{"compound": "Mg2Pt9Bi", "space_group": "P4/mmm, tetragonal", "method": "r²SCAN", "real permittivity ε′ at 633 nm": -2.1, "imaginary relative permittivity (2nk) at 633 nm": 37}